Computed values

isolated TiO2(100) slab of 7 cation layers cleaved from bulk anatase (I41/amd), adsorbate-free; r2SCAN on r2SCAN+rVV10 geometries (remark: not checked against measurements; these methods wrongly put other TiO2 phases below rutile); energy relative to bulk rutile (P42/mnm): 219.5 meV per cation; parent-crystal energy referenced to the bulk P42/mnm rutile phase: -42.5 meV per cation